crystal  case  method  remark  result
polar Pca2₁ ZrO2 containing Mg on 3.12% of cation sites together with compensating O-site vacancies on 1.56% of O sites  coherent with the (001) plane of the polar phase at -3% biaxial strain, in its own most stable orientation, one SQS supercell (Zr31MgO63)  r²SCAN+rVV10  -  mean Bader charge of Mg 1.77 e; mean Bader charge of Zr 2.68 e; mean Bader charge of O -1.35 e
polar Pca2₁ Hf0.5Zr0.5O2 containing Mg on 3.12% of cation sites together with compensating O-site vacancies on 1.56% of O sites  coherent with the (111) plane of the polar phase at -3% biaxial strain, in its own most stable orientation, one SQS supercell (Zr16Hf15MgO63)  r²SCAN+rVV10  -  mean Bader charge of Mg 1.76 e; mean Bader charge of Hf 2.72 e; mean Bader charge of Zr 2.68 e; mean Bader charge of O -1.36 e
P42/nmc-phase ZrO2 whose cation sites are 6.25% Mg and whose O sites are 3.12% vacant, the vacancies compensating the dopant  cell and ions relaxed to zero stress, single Zr30Mg2O62 SQS cell  r²SCAN+rVV10  -  mean Bader charge of Mg 1.77 e; mean Bader charge of Zr 2.69 e; mean Bader charge of O -1.36 e
P42/nmc-phase Hf0.5Zr0.5O2 whose cation sites are 6.25% Mg and whose O sites are 3.12% vacant, the vacancies compensating the dopant  coherent with the (001) plane of the polar phase at +2% biaxial strain, in its own most stable orientation, one SQS supercell (Hf15Zr15Mg2O62)  r²SCAN+rVV10  the tetragonal cell is distorted, and is tetragonal only on average  mean Bader charge of Mg 1.77 e; mean Bader charge of Hf 2.72 e; mean Bader charge of Zr 2.69 e; mean Bader charge of O -1.37 e
magnesium-doped HfO2, monoclinic P21/c polymorph, 3.12% cation-site substitution, 1.56% of O sites vacant as compensation  coherent with the (001) plane of the polar phase at 0% biaxial strain, in its own most stable orientation, one SQS supercell (Hf31MgO63)  r²SCAN+rVV10  -  mean Bader charge of Mg 1.76 e; mean Bader charge of Hf 2.72 e; mean Bader charge of O -1.36 e
wurtzite ZnO doped with 66.7% Mg on the cation sites  (0001) thin film under 0% biaxial strain, one quasirandom Mg32Zn16O48 supercell  r²SCAN+rVV10  -  mean Bader charge of Mg 1.73 e; mean Bader charge of Zn 1.27 e; mean Bader charge of O -1.58 e
polar Pca2₁ ZrO2 containing Mg on 6.25% of cation sites together with compensating O-site vacancies on 3.12% of O sites  (001) thin film under 0% biaxial strain, one quasirandom Zr30Mg2O62 supercell  r²SCAN+rVV10  the polar phase is strongly distorted  mean Bader charge of Mg 1.77 e; mean Bader charge of Zr 2.68 e; mean Bader charge of O -1.36 e
Mg-doped antipolar orthorhombic Pbca Hf0.5Zr0.5O2 with 6.25% Mg on the cation sites and 3.12% charge-compensating O vacancies on the O sites  cell and ions relaxed to zero stress, single Hf15Zr15Mg2O62 SQS cell  r²SCAN+rVV10  -  mean Bader charge of Mg 1.77 e; mean Bader charge of Hf 2.72 e; mean Bader charge of Zr 2.68 e; mean Bader charge of O -1.36 e
ZrO2 with the monoclinic P21/c structure and dual cation substitution by Mg (3.12%) and Mo (3.12%)  cell and ions relaxed to zero stress, single Zr30MgMoO64 SQS cell  r²SCAN+rVV10  -  mean Bader charge of Mg 1.78 e; mean Bader charge of Zr 2.68 e; mean Bader charge of Mo 2.84 e; mean Bader charge of O -1.33 e
polar orthorhombic (Pca21) ZrO2 with Mg on 9.38% of the cation sites and compensating vacancies on 4.69% of the O sites  stress-free, one quasi-random Zr29Mg3O61 cell  r²SCAN+rVV10  a more distorted form of the stress-free polar phase is lower  mean Bader charge of Mg 1.76 e; mean Bader charge of Zr 2.68 e; mean Bader charge of O -1.36 e
polar orthorhombic (Pca21) Hf0.5Zr0.5O2 with Mg on 9.38% of the cation sites and compensating vacancies on 4.69% of the O sites  stress-free, one quasi-random Zr15Hf14Mg3O61 cell  r²SCAN+rVV10  -  mean Bader charge of Mg 1.77 e; mean Bader charge of Hf 2.71 e; mean Bader charge of Zr 2.69 e; mean Bader charge of O -1.37 e